First-principles data

Compound, Symmetry, System, Method, Remark, Result
BiSbTe₂, "P3m1, trigonal", biaxially strained by -3.6% in the (0001) plane, vdW-DF-cx, doubtful, ΔE vs. the undeformed cell 18.47 meV/atom
Al2AsSb, P3m1, -3% biaxial strain in the (0001) plane, r2SCAN, -, ΔE vs. the undeformed cell 22.42 meV/atom; mean biaxial stress (tension positive) -4.793 GPa
tantalum niobium oxide (TaNbO₅), "P2₁/m, monoclinic", biaxially strained by -0.8% in the (001) plane, PET-MAD-S 1.6 (machine-learned potential), -, ΔE vs. the undeformed cell 1.438 meV/atom; mean biaxial stress (tension positive) -2.113 GPa
AsGaInSb, "Pm, monoclinic", applied [100]–[010] shear of +4.5%, PET-OMAD-S (machine-learned potential), -, ΔE vs. the undeformed cell 4.736 meV/atom; shearing stress (τ) 1.166 GPa
cesium tin sulfide (Cs₄SnS₄), "P4̄3m, cubic", "+1.5% strain along [110], no Poisson relaxation", PET-MAD-S 1.6 (machine-learned potential), -, ΔE vs. the undeformed cell 0.601 meV/atom; stress along the uniaxial loading direction (positive for tension) 0.355 GPa
C₄NbTaVZr, "R3m, rhombohedral", "(0001)-plane biaxial strain: +3%, cell clamped out of plane", PET-OMat-S (machine-learned potential), -, ΔE vs. the undeformed cell 36.84 meV/atom; mean biaxial stress (tension positive) 16.66 GPa
manganese carbide (Mn₅C₂), "C2/c, monoclinic", biaxially strained by -1.5% in the (001) plane, MACE-MPA-0 (machine-learned potential), -, ΔE vs. the undeformed cell 4.562 meV/atom; mean biaxial stress (tension positive) -5.472 GPa
paraelectric LiNbO3, R-3c, "+1.5% biaxial strain in the (11-20) plane, other dimensions held", PBE, -, ΔE vs. the undeformed cell 5.116 meV/atom; mean biaxial stress (tension positive) 5.078 GPa